Simulation summary

| Formula | Space group | System | Functional | Remark | Surface energy σ [J/m²] |
|---|---|---|---|---|---|
| K4Na2Hg3PbSn2 | Cmcm | (100) surface | r2SCAN+rVV10 | - | 0.3 |
| BeCN₂(100) surface | No. 7 | - | r²SCAN | - | 0.6 |
| Sc₂NiCu(001) surface | No. 123 | no spin | r²SCAN | - | 1.6 |
| Zr3NbFe8 | P-4m2 | (111) surface | r2SCAN+rVV10 | - | 2.9 |
| Rb₂HgP(01-12) surface | No. 166 | - | r²SCAN | may be polar | 0.3 |
| Co3Ni4B3 | P63mc | (10-10) surface | PBEsol | - | 2.7 |
| Fe₃ReO₈(111) surface | No. 5 | - | r²SCAN | may be polar | 0.5 |
| Rb₃TlAt₄(11-20) surface | No. 166 | - | r2SCAN+rVV10 | - | 0.2 |
| W₃MnCo₄B₄(10-1) surface | No. 6 | - | r²SCAN | - | 3.5 |
| TlNdTe2 | R-3m | (0001) surface, another cut | r2SCAN+rVV10 | may be polar | 0.7 |
| Mn₂MoF₇(21-1) surface | No. 4 | - | r2SCAN+U | may be polar | 0.6 |
| In₂SnTe(001) surface | No. 51 | - | r²SCAN | - | 0.3 |
| Cu₂GaAl₃P₂Se₄(130) surface | No. 5 | - | r2SCAN+rVV10 | - | 0.8 |
| Zr2SnO2 | I4/mmm | (101) surface | r²SCAN | - | 1.1 |
| Nb₁₀V₁₄GaSn₇H₂(102) surface | No. 47 | - | r²SCAN | - | 2.0 |
| AsTeCl(01-18) surface | No. 160 | - | r2SCAN+rVV10 | - | 0.3 |